First-principles data

| compound | space group | system | functional | remark | result |
|---|---|---|---|---|---|
| diamond cubic Si | Fd-3m | Au on Si's site next to S on Si's site, in its lowest form at each charge | DD-r2SCAN | - | ΔV<sub>rel</sub> (q = -1, E<sub>F</sub> = E<sub>V</sub>) 2.0 Å^3; V<sub>rel</sub> (q = -1, E<sub>F</sub> = CBM) 4.7 Å^3; change in formation energy per unit tensile biaxial strain in the (001) plane for charge state -1 with the Fermi level at the valence band maximum -16 meV/%; strain derivative of the defect formation energy for uniaxial stress along [110] (tensile strain positive), charge state -1, E<sub>F</sub> at the VBM, minimum over defect orientations -11 meV/%; max. dE_f/dε over orientations (uniaxial stress ∥ [110], tensile ε > 0, q = -1, E<sub>F</sub> = E<sub>VBM</sub>) -4 meV/% |
| single Sb adatom on one-layer MoSe<sub>2</sub> | - | - | r2SCAN+rVV10 | not checked against measurements | adatom binding energy relative to the free atom (negative = bound) -0.286 eV |